DFT results

La5Bi4Te [Immm]
functional: r²SCAN+rVV10
plasma frequency along a: 2.64 eV
plasma frequency along b: 2.73 eV
plasma frequency along c: 2.47 eV
highest plasma frequency of any direction: 2.73 eV